First-principles data

According to PBEsol on r²SCAN geometries, a recoiling N atom in Si3N4 (β-Si3N4 structure, off the threefold axes, bonded to 3 Si, 182-atom cell at 0 K, kicked about 3° off [-1010], 55° from pointing at a bonded neighbour, on a line that passes 0.5 Å from the N atom 4.1 Å ahead, one trajectory after a recoil of 17.2 eV) (remark: not checked against measurements) has a potential energy over the perfect crystal's (at the trajectory's highest frame) of 13.56 eV.